Calculated properties

Compound  Symmetry  Theory  Result
MgRuIrO6  P-31c  r²SCAN  n(Ru 4d) per atom summed over filled states 5.7; DOS-weighted average of E − EF over occupied Ru 4d states -4.38 eV; n(Ir 5d) per atom summed over filled states 6.4; DOS-weighted average of E − EF over occupied Ir 5d states -4.54 eV; n(O 2p) per atom summed over filled states 4.9; DOS-weighted average of E − EF over occupied O 2p states -4.23 eV
MgCdS2  R3m  r²SCAN  n(Cd 4d) per atom summed over filled states 10; band center ε_4d − E_VBM of occupied Cd states -7.34 eV; n(S 3p) per atom summed over filled states 5.4; band center ε_3p − E_VBM of occupied S states -1.83 eV
Mn13Ga9  C2/m  r²SCAN  n(Mn 3d) per atom summed over filled states 5.7; DOS-weighted average of E − EF over occupied Mn 3d states -2.90 eV; n(Ga 4s) per atom summed over filled states 1.3; DOS-weighted average of E − EF over occupied Ga 4s states -6.88 eV; n(Ga 4p) per atom summed over filled states 2.6; DOS-weighted average of E − EF over occupied Ga 4p states -3.35 eV
CsKGeF6  P312  r²SCAN  n(Cs 5p) per atom summed over filled states 6.0; band center ε_5p − E_VBM of occupied Cs states -4.08 eV; n(K 3p) per atom summed over filled states 6.0; band center ε_3p − E_VBM of occupied K states -9.18 eV; n(Ge 4s) per atom summed over filled states 0.5; band center ε_4s − E_VBM of occupied Ge states -6.09 eV
Ta2RuRh  C2/m  r²SCAN  n(Ta 5d) per atom summed over filled states 3.8; DOS-weighted average of E − EF over occupied Ta 5d states -2.90 eV; n(Ru 4d) per atom summed over filled states 7.3; DOS-weighted average of E − EF over occupied Ru 4d states -3.06 eV; n(Rh 4d) per atom summed over filled states 8.2; DOS-weighted average of E − EF over occupied Rh 4d states -3.22 eV
Mn3In2Br8  C2/m  r2SCAN+U+rVV10  n(Mn 3d) per atom summed over filled states 5.2; band center ε_3d − E_VBM of occupied Mn states -3.83 eV; n(In 5s) per atom summed over filled states 2.0; band center ε_5s − E_VBM of occupied In states -2.34 eV; n(In 5p) per atom summed over filled states 0.8; n(Br 4p) per atom summed over filled states 5.5
LaPd2Au  Pmma  r²SCAN  n(La 5d) per atom summed over filled states 2.0; DOS-weighted average of E − EF over occupied La 5d states -2.95 eV; n(La 4f) per atom summed over filled states 0.2; DOS-weighted average of E − EF over occupied La 4f states -2.58 eV; n(Pd 4d) per atom summed over filled states 9.3; DOS-weighted average of E − EF over occupied Pd 4d states -2.98 eV
Mg3(TeO3)2Cl2  C2/m  r2SCAN+rVV10  n(O 2p) per atom summed over filled states 5.2; band center ε_2p − E_VBM of occupied O states -2.25 eV
LaTcO4Cl  C2/m  r²SCAN  n(La 5d) per atom summed over filled states 1.1; band center ε_5d − E_VBM of occupied La states -4.43 eV; n(La 4f) per atom summed over filled states 0.2; band center ε_4f − E_VBM of occupied La states -3.46 eV; n(Tc 4d) per atom summed over filled states 4.4; band center ε_4d − E_VBM of occupied Tc states -6.11 eV
CaLa3Rh2Si6  P6/mmm  r²SCAN  n(Si 3p) per atom summed over filled states 3.0; DOS-weighted average of E − EF over occupied Si 3p states -3.03 eV
NiPt5Ga2  Pbam  r²SCAN  n(Ni 3d) per atom summed over filled states 8.7; DOS-weighted average of E − EF over occupied Ni 3d states -1.95 eV; n(Pt 5d) per atom summed over filled states 9.0; DOS-weighted average of E − EF over occupied Pt 5d states -3.45 eV; n(Ga 4s) per atom summed over filled states 1.2; DOS-weighted average of E − EF over occupied Ga 4s states -7.03 eV
Zn3Ni4Sb2O12  C2/c  r2SCAN+U  n(Sb 5p) per atom summed over filled states 1.1; band center ε_5p − E_VBM of occupied Sb states -6.41 eV; n(O 2p) per atom summed over filled states 5.2; band center ε_2p − E_VBM of occupied O states -4.10 eV
K4W2O6S2·3H2O  C2/c  r²SCAN  n(H 1s) per atom summed over filled states 0.4; band center ε_1s − E_VBM of occupied H states -6.64 eV; n(S 3p) per atom summed over filled states 4.8; band center ε_3p − E_VBM of occupied S states -0.68 eV
CsHg2VCl8  P-1  r2SCAN+rVV10  n(Cl 3p) per atom summed over filled states 5.5; band center ε_3p − E_VBM of occupied Cl states -2.74 eV
Cs2PdAuO4  Amm2  r²SCAN  n(Cs 5p) per atom summed over filled states 5.9; band center ε_5p − E_VBM of occupied Cs states -7.98 eV; n(Pd 4d) per atom summed over filled states 8.3; band center ε_4d − E_VBM of occupied Pd states -2.75 eV; n(Au 5d) per atom summed over filled states 8.7; band center ε_5d − E_VBM of occupied Au states -4.69 eV
Sr2ZnSi2O7  P-421m  r²SCAN  n(Zn 3d) per atom summed over filled states 9.9; band center ε_3d − E_VBM of occupied Zn states -3.68 eV; n(Si 3p) per atom summed over filled states 0.9; band center ε_3p − E_VBM of occupied Si states -3.94 eV; n(O 2p) per atom summed over filled states 5.3; band center ε_2p − E_VBM of occupied O states -2.41 eV
Ta2NbIr  Fm-3m  r²SCAN  n(Ta 5d) per atom summed over filled states 3.8; DOS-weighted average of E − EF over occupied Ta 5d states -2.98 eV; n(Nb 4d) per atom summed over filled states 4.6; DOS-weighted average of E − EF over occupied Nb 4d states -2.24 eV; n(Ir 5d) per atom summed over filled states 7.7; DOS-weighted average of E − EF over occupied Ir 5d states -4.19 eV
Zr3Zn3Al2  Cmcm  r²SCAN  n(Zr 4d) per atom summed over filled states 3.3; DOS-weighted average of E − EF over occupied Zr 4d states -1.51 eV; n(Zn 3d) per atom summed over filled states 9.9; DOS-weighted average of E − EF over occupied Zn 3d states -7.40 eV; n(Al 3p) per atom summed over filled states 2.9; DOS-weighted average of E − EF over occupied Al 3p states -2.70 eV
Mg4CoO5  P-1  r2SCAN+U  n(Co 3d) per atom summed over filled states 7.2; band center ε_3d − E_VBM of occupied Co states -2.44 eV; n(O 2p) per atom summed over filled states 5.5; band center ε_2p − E_VBM of occupied O states -2.79 eV
Sr3NbV2O9  P2  r2SCAN+U  n(Nb 4d) per atom summed over filled states 2.6; band center ε_4d − E_VBM of occupied Nb states -5.54 eV; n(V 3d) per atom summed over filled states 3.1; band center ε_3d − E_VBM of occupied V states -3.31 eV; n(O 2p) per atom summed over filled states 5.1; band center ε_2p − E_VBM of occupied O states -4.07 eV
Ba4Sn5Ge2  P2/m  r²SCAN  n(Ge 4s) per atom summed over filled states 1.5; DOS-weighted average of E − EF over occupied Ge 4s states -8.73 eV; n(Ge 4p) per atom summed over filled states 3.2; DOS-weighted average of E − EF over occupied Ge 4p states -2.84 eV
Au3Sn2Bi2  C2/m  r2SCAN+rVV10  n(Au 5d) per atom summed over filled states 9.6; DOS-weighted average of E − EF over occupied Au 5d states -5.15 eV; n(Sn 5s) per atom summed over filled states 1.6; DOS-weighted average of E − EF over occupied Sn 5s states -7.45 eV; n(Sn 5p) per atom summed over filled states 2.6; DOS-weighted average of E − EF over occupied Sn 5p states -3.38 eV
YTiPd6  P4/mmm  r²SCAN  n(Y 4d) per atom summed over filled states 2.0; DOS-weighted average of E − EF over occupied Y 4d states -2.82 eV; n(Ti 3d) per atom summed over filled states 2.6; DOS-weighted average of E − EF over occupied Ti 3d states -2.50 eV; n(Pd 4d) per atom summed over filled states 9.3; DOS-weighted average of E − EF over occupied Pd 4d states -2.90 eV
MnGe2Te2F2  P-4m2  r²SCAN  n(Mn 3d) per atom summed over filled states 5.4; band center ε_3d − E_VBM of occupied Mn states -3.59 eV; n(Ge 4s) per atom summed over filled states 1.9; band center ε_4s − E_VBM of occupied Ge states -7.46 eV; n(Ge 4p) per atom summed over filled states 1.3; band center ε_4p − E_VBM of occupied Ge states -4.81 eV
Ti6NiSb2  P-62m  r²SCAN  n(Ti 3d) per atom summed over filled states 3.0; DOS-weighted average of E − EF over occupied Ti 3d states -1.52 eV; n(Ni 3d) per atom summed over filled states 8.7; DOS-weighted average of E − EF over occupied Ni 3d states -2.85 eV; n(Sb 5s) per atom summed over filled states 1.5; DOS-weighted average of E − EF over occupied Sb 5s states -10.51 eV
Re3Te4Br  P-1  r2SCAN+rVV10  n(Br 4p) per atom summed over filled states 5.4; band center ε_4p − E_VBM of occupied Br states -2.67 eV
BaNi9As5  P63/mmc  r²SCAN  n(As 4p) per atom summed over filled states 3.9; DOS-weighted average of E − EF over occupied As 4p states -4.73 eV
SiSeS  P21/c  r2SCAN+rVV10  n(Si 3p) per atom summed over filled states 2.2; n(Se 4p) per atom summed over filled states 4.4; band center ε_4p − E_VBM of occupied Se states -2.00 eV; n(S 3p) per atom summed over filled states 4.5; band center ε_3p − E_VBM of occupied S states -2.56 eV
Cs5H2F3  C2/m  r2SCAN+rVV10  n(Cs 5p) per atom summed over filled states 5.9; band center ε_5p − E_VBM of occupied Cs states -8.00 eV; n(H 1s) per atom summed over filled states 1.6; band center ε_1s − E_VBM of occupied H states -0.23 eV; n(F 2p) per atom summed over filled states 5.8; band center ε_2p − E_VBM of occupied F states -3.04 eV
Gd2MgRhO6  P21/c  r²SCAN  n(Gd 5d) per atom summed over filled states 1.2; DOS-weighted average of E − EF over occupied Gd 5d states -3.77 eV; n(Gd 4f) per atom summed over filled states 7.1; DOS-weighted average of E − EF over occupied Gd 4f states -3.38 eV; n(Rh 4d) per atom summed over filled states 7.0; DOS-weighted average of E − EF over occupied Rh 4d states -3.38 eV
CuPd5Te8  F-43m  r2SCAN+rVV10  n(Cu 3d) per atom summed over filled states 9.7; DOS-weighted average of E − EF over occupied Cu 3d states -3.02 eV; n(Pd 4d) per atom summed over filled states 9.2; DOS-weighted average of E − EF over occupied Pd 4d states -3.79 eV; n(Te 5s) per atom summed over filled states 1.8; DOS-weighted average of E − EF over occupied Te 5s states -11.85 eV
La2Ni4GaSi  P-3m1  r²SCAN  n(La 5d) per atom summed over filled states 2.2; DOS-weighted average of E − EF over occupied La 5d states -2.45 eV; n(La 4f) per atom summed over filled states 0.2; DOS-weighted average of E − EF over occupied La 4f states -1.75 eV; n(Ni 3d) per atom summed over filled states 8.9; DOS-weighted average of E − EF over occupied Ni 3d states -2.00 eV